Simulation summary

ωB97M-V//ωB97X-D3(BJ) gives the gas-phase dissociative electron attachment e⁻ + WO2(OMe) → WO(OMe) + O⁻ (remark: not checked against measurements) a thermochemical threshold at 0 K of 5.67 eV.

ωB97M-V//ωB97X-D3(BJ) predicts that the gas-phase dissociative electron attachment e⁻ + SiMeF2 → SiF2⁻ + CH3 (remark: not checked against measurements) has a thermochemical threshold at 0 K of 1.44 eV.

ωB97M-V//ωB97X-D3(BJ) predicts that the gas-phase dissociative ionization e⁻ + AlCl(OEt) → Al(OEt) + Cl⁺ + 2 e⁻ (remark: not checked against measurements) has a thermochemical threshold at 0 K of 15.81 eV.

CCSD(T)//ωB97X-D3(BJ) gives the gas-phase dissociative ionization e⁻ + InHEt → InH⁺ + C2H5 + 2 e⁻ (remark: not checked against measurements) a thermochemical threshold at 0 K of 8.91 eV.

B2GP-PLYP-D3(BJ)//ωB97X-D3(BJ) gives the gas-phase dissociative ionization e⁻ + AlH2(NEtMe) → AlH2 + NEtMe⁺ (rearranged) + 2 e⁻ (remark: not checked against measurements) a thermochemical threshold at 0 K of 9.21 eV.

ωB97M-V//ωB97X-D3(BJ) predicts that the gas-phase dissociative ionization e⁻ + GaHMeCl → GaHMe + Cl⁺ + 2 e⁻ (remark: not checked against measurements) has a thermochemical threshold at 0 K of 17.63 eV.

ωB97M-V//ωB97X-D3(BJ) gives the gas-phase dissociative electron attachment e⁻ + GeCl(NH2) → Ge(NH2) + Cl⁻ (remark: not checked against measurements) a thermochemical threshold at 0 K of 0.61 eV.

PBE0-D3(BJ)//ωB97X-D3(BJ) gives the dissociative (e,2e) reaction of gas-phase GeBr4 leading to neutral GeBr3 and the Br⁺ ion (remark: not checked against measurements) a thermochemical threshold at 0 K of 14.77 eV.

CCSD(T)//ωB97X-D3(BJ) gives dissociative electron capture by gaseous Ta(NH2)2 to form the Ta(NH2)⁻ anion and neutral NH2 (remark: not checked against measurements) a thermochemical threshold at 0 K of 4.07 eV.

PBE0-D3(BJ)//ωB97X-D3(BJ) predicts that the gas-phase ion-pair formation e⁻ + ZrCl(OMe)2 → Zr(OMe)2⁺ + Cl⁻ + e⁻ (remark: not checked against measurements) has a thermochemical threshold at 0 K of 7.63 eV.

ωB97M-V//ωB97X-D3(BJ) predicts that the gas-phase ion-pair formation e⁻ + InCpCl2 → InCl2⁻ + Cp⁺ + e⁻ (remark: not checked against measurements) has a thermochemical threshold at 0 K of 7.20 eV.

ωB97M-V//ωB97X-D3(BJ) predicts that the gas-phase dissociative electron attachment e⁻ + CF3SO3H → CF3SO2⁻ + OH (parent molecule: trifluoromethanesulfonic acid) (remark: not checked against measurements) has a thermochemical threshold at 0 K of 0.26 eV.

PBE0-D3(BJ)//ωB97X-D3(BJ) predicts that the gas-phase dissociative electron attachment e⁻ + GeH2Cl → GeHCl⁻ + H (remark: not checked against measurements) has a thermochemical threshold at 0 K of 0.57 eV.

ωB97M-V//ωB97X-D3(BJ) gives the gas-phase ion-pair formation e⁻ + ZnCl2(PMe3) → ZnCl(PMe3)⁺ + Cl⁻ + e⁻ (remark: not checked against measurements) a thermochemical threshold at 0 K of 6.38 eV.

ωB97M-V//ωB97X-D3(BJ) gives the ion-pair dissociation channel e⁻ + CF3SF5 → SF4CF3⁺ + F⁻ + e⁻ (gas phase, cation as loosely bound fragments) (parent molecule: trifluoromethylsulfur pentafluoride) (remark: not checked against measurements) a thermochemical threshold at 0 K of 7.56 eV.

ωB97M-V//ωB97X-D3(BJ) gives Cl⁻ production by DEA to gas-phase WOCl4(OH2) with WOCl3(OH2) as the neutral fragment (remark: not checked against measurements) a thermochemical threshold at 0 K of -1.14 eV.

B2GP-PLYP-D3(BJ)//ωB97X-D3(BJ) predicts that the gas-phase ion-pair formation e⁻ + RuCl2Br → RuClBr⁺ + Cl⁻ + e⁻ (remark: not checked against measurements) has a thermochemical threshold at 0 K of 8.44 eV.

ωB97M-V//ωB97X-D3(BJ) gives the gas-phase ion-pair formation e⁻ + IrO → Ir⁺ + O⁻ + e⁻ (remark: not checked against measurements; a ground state's spin is unsure) a thermochemical threshold at 0 K of 11.94 eV.

ωB97M-V//ωB97X-D3(BJ) gives dissociative electron capture by gaseous SO2(OH) to form the SO2⁻ anion and neutral OH (remark: not checked against measurements) a thermochemical threshold at 0 K of -0.05 eV.

ωB97M-V//ωB97X-D3(BJ) predicts that the gas-phase ion-pair formation e⁻ + SiH3(OPh) → SiH3⁺ + OPh⁻ + e⁻ (remark: not checked against measurements) has a thermochemical threshold at 0 K of 9.73 eV.

B2GP-PLYP-D3(BJ)//ωB97X-D3(BJ) gives the gas-phase dissociative electron attachment e⁻ + Et2O → CH3CH2OCH2 + CH3⁻ (parent molecule: diethyl ether) (remark: not checked against measurements) a thermochemical threshold at 0 K of 3.61 eV.

r2SCAN-D4//ωB97X-D3(BJ) predicts that the gas-phase dissociative ionization e⁻ + Mo(NtBu)(OH) → Mo(NtBu) + OH⁺ + 2 e⁻ (remark: not checked against measurements; a ground state's spin is unsure) has a thermochemical threshold at 0 K of 18.39 eV.

ωB97M-V//ωB97X-D3(BJ) gives the gas-phase ion-pair formation e⁻ + ZnMe(NC4H8) → ZnMe⁻ + NC4H8⁺ (rearranged) + e⁻ (ligand: pyrrolidino) (remark: not checked against measurements) a thermochemical threshold at 0 K of 7.30 eV.

CCSD(T)//ωB97X-D3(BJ) gives the gas-phase dissociative electron attachment e⁻ + HNEt2 → NHEt⁻ + C2H5 (parent molecule: diethylamine) (remark: not checked against measurements) a thermochemical threshold at 0 K of 2.88 eV.